Crystal, Space group, System, Functional, Remark, Result
"hydrogenated amorphous silicon nitride (a-SiN:H, 20 at.% H, Si44N62H26 supercell)", -, "reaction Si-N + CH3OH → Si-OCH3 + H-N of one molecule with one Si-N bond, single typical site: bond length 1.76 Å, Si under attack with 4 N neighbors, departing N with 3 Si neighbors and angles to the bond of 120° and 122°", r2SCAN+rVV10, this method missed its lab check on reaction energies; the glass is a bond-switching model; the attacked bond doesn't fully break; includes a lasting rearrangement of the glass, "ΔG of reaction at 25 °C, 1 bar per gas 3.03 eV; ΔG of reaction at 400 °C, 1 bar per gas 3.79 eV; ΔG of reaction at 900 °C, 1 bar per gas 4.77 eV"
amorphous oxide with a metal composition of In:Ga:Zn = 3:1:2, -, "O atom (bonded to 2 In and 2 Zn; 2.84 Å from the defect) at an O vacancy holding one H (charge +1; as H on metal; the missing O was bonded to 3 In and 1 Zn; nearest metals Zn at 1.7 Å, In at 2.2 Å, In at 2.5 Å, In at 2.6 Å and In at 3.4 Å)", r2SCAN meta-GGA, "such values missed their lab check; a learned potential made the glass; includes a lasting rearrangement of the glass; the sign means little, as η is near 1", C_Q(¹⁷O) -1.42 MHz; η (EFG) 0.98
TiO2 (rutile), -, "C2 film, (100) orientation, epitaxially clamped to WO2, axes of the rutile aristotype", r2SCAN+rVV10, this method missed its lab check; one mode may be slightly unstable; r2SCAN+rVV10 missed a lab check of how strain shifts anatase's soft mode; undoped rutile TiO2 comes out much too soft, soft-mode frequency ωs in the a direction 134 1/cm; frequency of the b-polarised soft phonon 129 1/cm; c-axis soft-mode frequency 195 1/cm; a-axis soft-mode contribution normalized to the a-axis ionic dielectric constant 0.10; soft-mode share of the b-axis lattice permittivity 0.25; Δε_soft/ε_ion along c 0.94
ZnSe, -, Si substitutional on Se (Si_Se), HSE06 hybrid DFT, the host's gap may be too narrow, (+2/+4) CTL above the VBM 0.34 eV; (+2/+4) CTL below the CBM 2.08 eV; (0/+2) CTL above the VBM 0.55 eV; (0/+2) CTL below the CBM 1.87 eV; acceptor ionization energy (−1/0) 1.30 eV; (−1/0) CTL below the CBM 1.12 eV
"antipolar orthorhombic (Pbca) ZrO2 with Sr on 6.25% of the cation sites and compensating vacancies on 3.12% of the O sites, with the dopants filling adjacent cation planes in turn, normal to the polar phase's c axis", -, "stress-free, Zr30Sr2O62 cell", r2SCAN meta-GGA, not checked against measurements, ΔE vs. Pca2_1 -3.3 meV per formula unit
Cl-terminated Si(001)-(2×1) with one subsurface Ge atom directly below the reaction site, -, "reaction SiH4(g) + Cl* → H* + SiH3Cl(g) (exchange with a surface group; the two bonds swap partners) at a surface Si atom, surface supercell of 2.36 nm²", ωB97M-V//r2SCAN+rVV10, not checked against measurements; includes a rearrangement after desorption, ΔE_des of the gaseous product 0.07 eV
phenol adsorbed on amorphous SiO2 with 4.1 OH per nm², -, "coverage 0.69 × 10¹⁴ cm⁻², molecular state", RPBE-D3//r2SCAN+rVV10, "the same calculation in r2SCAN+rVV10 missed its lab check; one small patch, and a learned potential made the glass; the surface is metastable, as it has a lower form", Ead (negative values indicate attraction to the surface) -1.02 eV
bare Cu(100) slab, -, "inhibitor layer of aniline (bound by aniline → C6H6N* + ½ H2), supercell area of 1.01 nm²", RPBE//r2SCAN+rVV10, r2SCAN+rVV10 missed its lab check on layers' densities and losses, "areal density at saturation (limit: no sites left, or further molecules bound more than 0.6 eV less strongly than the first) 3.9 molecules per nm²"
neutral C atom interacting with a neutral Nb atom in vacuum, -, for the lowest-energy unrestricted determinant found, scalar-relativistic r2SCAN, -, net number of unpaired spins at a separation of 0.4 Å 3; net number of unpaired spins at a separation of 0.45 Å 3; net number of unpaired spins at a separation of 0.5 Å 3; net number of unpaired spins at a separation of 0.6 Å 3; net number of unpaired spins at a separation of 0.7 Å 3; net number of unpaired spins at a separation of 0.8 Å 3
one He atom on free-standing monolayer 1T-HfS2 with one S vacancy in the upper face, -, -, transition-state theory on RPBE-D3(0) on r2SCAN+rVV10 geometries, "not checked against measurements; rough, by a factor of ten or more; no tunnelling", log10 of the permeation rate per pore in s⁻¹ from the gas at 1 bar and 25 °C -33.7; log10 of the permeation rate per pore in s⁻¹ from the gas at 1 bar and 400 °C -11.2
amorphous HfO2 with 6.7 OH per nm², -, "MoCl5 adsorbed, 1.19 nm² cell, gas at 10 Pa", transition-state theory on optB88-vdW//r2SCAN+rVV10, not checked against measurements; includes a rearrangement of the surface; one patch of a glass that a learned potential made, "log10 θeq of the intact molecule at 250 °C, neglecting reactions 0.0"
"the aqueous conversion of [MnCl(OH)(H2O)4] (octahedral, sextet) to [MnCl(OH)(H2O)2] (tetrahedral, sextet)", -, balanced by liquid water, r2SCAN-D4/SMD//B3LYP-D4 with no outer waters, not checked against measurements; a structure keeps a stray imaginary mode, Gibbs energy change under standard-state conditions at 25 °C -12.9 kJ/mol
WHCl5···Al(CH3)2Cl product complex formed by gas-phase ligand exchange between WCl6 and AlH(CH3)2, -, multiplicity = 1, PBE0-D3(BJ)//ωB97X-D3(BJ), not checked against measurements, enthalpy change from the free reactants at 298 K -152.5 kJ/mol
polar orthorhombic (Pca21) Hf0.5Zr0.5O2 with Ca on 3.12% of the cation sites and compensating vacancies on 1.56% of the O sites, -, "(001) film at +3% biaxial strain, one quasi-random Zr16Hf15CaO63 cell", HSE06 on r2SCAN+rVV10 geometries, not checked against measurements, calculated band gap (counting any defect levels) 5.02 eV
"HfO2(-111) (monoclinic phase, bare surface)", -, "reaction Hf(HCOO)2* + HCOOH(g) → Hf(HCOO)3* + H* (on O) at a top Hf atom (originally bonded to 6 O), cell area 1.31 nm²", ωB97M-V//r2SCAN+rVV10, not checked against measurements; a state may be metastable, energy of reaction for ligand uptake -1.93 eV
SiClCH3* dissociation into CH3* and SiCl* on the Ni/Si-terminated NiSi(111) surface, -, -, r2SCAN+rVV10//rev-vdW-DF2, the same calculation in rev-vdW-DF2 missed its lab check, activation energy from the adsorbed reactant 0.96 eV
non-crystalline Ta2O5 with 4.7 surface OH groups per square nanometer, -, "reaction MoOCl4 → MoOCl3* + Cl* (with one of the surface's O pulled off it and onto the Mo), supercell area of 1.27 nm²", r2SCAN+rVV10, one patch of a glass that a learned potential made; the slab has a lower form, Bader charge of the reacting Ta atom at the transition state 3.00 e; Bader charge of the reacting O atom at the transition state -1.09 e; Bader charge of the reacting Mo atom at the transition state 2.55 e; Bader charge of the reacting Cl atom at the transition state -0.68 e
lutetium-doped wurtzite GaN (33.3% of cation sites), -, "(0001) layer biaxially strained by -2%, one Ga32Lu16N48 quasirandom cell, no configurational averaging", r2SCAN meta-GGA, the same calculation in r2SCAN+rVV10 missed its lab check, high-frequency dielectric constant perpendicular to the c axis 5.74; high-frequency dielectric constant parallel to the c axis 5.90
amorphous Ga-Zn oxide (Ga:Zn = 1:1), -, "Zn atom (bonded to 4 O; 2.40 Å from the defect) at interstitial H (charge +1; as a hydroxyl; nearest metals Zn at 2.4 Å, Zn at 2.4 Å, Zn at 2.5 Å, Ga at 2.6 Å and Ga at 2.7 Å)", r2SCAN meta-GGA, "not checked against measurements; a learned potential made the glass; includes a lasting rearrangement of the glass; without the cell's charged background, about 0.2 eV higher per unit of positive charge; with the core hole its sign may differ", "ΔEB(Zn 1s, initial state) with respect to the pristine-film Zn average 0.12 eV; initial-state chemical shift of the Zn 1s XPS binding energy from the same atom's defect-free value -0.17 eV"
LaCuSb2, P4/nmm, r2SCAN structure, HSE06 hybrid DFT, "without dispersion, so weakly bound layers or chains may lie too far apart", "resistivity–mean free path product for transport along a, constant-λ approximation 15.5 ×10⁻¹⁶ Ω m²; c-axis ρ₀λ figure of merit in the constant-mean-free-path approximation 146 ×10⁻¹⁶ Ω m²; ρ·λ (constant-MFP model, with ρ taken as 3/Tr σ) 22.1 ×10⁻¹⁶ Ω m²"
amorphous Ga-Zn oxide (Ga:Zn = 1:5), -, "Ga atom (neighbours O at 1.81, 1.84, 1.86 and 1.89 Å; nearest metal Zn at 2.83 Å; 3.3 Å from the defect) at interstitial H (charge 0; as H on metal; nearest metals Zn at 1.6 Å, Zn at 1.7 Å, Zn at 2.6 Å, Zn at 2.7 Å and Ga at 3.3 Å)", HSE06 on r2SCAN geometries, a learned potential made the glass; the structure isn't a minimum in HSE06; this form is never the stable one in HSE06, s-orbital spin population in the atom's PAW sphere -0.001 electrons; p-electron spin moment of the atom within its PAW sphere -0.002 electrons; atomic d spin population ρd within the PAW radius 0.001 electrons
AlN, -, "B substitutional on Al (B_Al), neutral charge state, isotropic average", PBEsol (partly with r2SCAN force constants) + T-matrix and Boltzmann transport, the same calculation in r2SCAN missed its lab check, lattice thermal conductivity at 300 K for a defect concentration of 1 × 10¹⁷ cm⁻³ 312 W/(m K); phonon thermal conductivity at 300 K and a defect density of 1 × 10¹⁸ cm⁻³ 311 W/(m K); phonon thermal conductivity at 300 K and a defect density of 1 × 10¹⁹ cm⁻³ 300 W/(m K); lattice thermal conductivity at 300 K for a defect concentration of 1 × 10²⁰ cm⁻³ 233 W/(m K); phonon thermal conductivity at 300 K and a defect density of 1 × 10²¹ cm⁻³ 117 W/(m K)
"h-BN-like AlN with 8.33% Gd substitution on the cation sublattice, layers constrained to be planar", -, "epitaxially strained to the (0001) plane of the wurtzite phase at +1% biaxial strain, single Al44Gd4N48 SQS", r2SCAN meta-GGA, not checked against measurements, ΔE relative to the wurtzite film 359.4 meV per formula unit
bare (0001) surface of α-Al2O3, -, "Cl atom (bonded to Si; one of 2 alike) of intact adsorbed SiHCl3, 0.73 nm⁻² coverage", HSE06 ΔSCF on r2SCAN+rVV10 geometries, "its lab check passed, but had no case like this; at best metastable, as a reacted form is lower; a bond of the surface opens", "Cl 2p3/2 binding energy (referenced to the vacuum level of the adsorbate-free surface, calibrated to one measured line) 205.08 eV"